Calculated properties

r2SCAN on HSE06 geometries gives N on O's site next to a vacancy of O in rutile GeO2 (space group P42/mnm) (charge +2, spin 1/2, about C2v symmetry, nucleus: Ge with 4 O at 1.76 to 1.88 Å and 1 N at 1.86 Å, 1.86 Å from the atom with the most spin, mean of 2 alike) a C<sub>Q</sub>(⁷³Ge) of 42.4 MHz and a spin density integrated over the atom's Voronoi cell of -0.013 electrons.
HSE06 hybrid DFT predicts that Ge<sub>Si</sub>-Ge<sub>Si</sub> in α-quartz silica (charge -1, spin 1/2, about C1 symmetry, nucleus: Ge with 4 O at 1.72 to 1.75 Å, part of the defect, 2.87 Å from the atom with the most spin) (remark: this charge is never the stable one) has a C<sub>Q</sub>(⁷³Ge) of 40.4 MHz, an asymmetry parameter of the electric-field-gradient (EFG) tensor of 0.33, a spin density integrated over the atom's Voronoi cell of 0.023 electrons, a N<sub>s</sub>↑ − N<sub>s</sub>↓ in the atom's PAW sphere of -0.001 electrons, a net p-electron spin within the atom's projector augmented-wave sphere of -0.006 electrons and a N<sub>d</sub>↑ − N<sub>d</sub>↓ in the atom's PAW sphere of 0.001 electrons.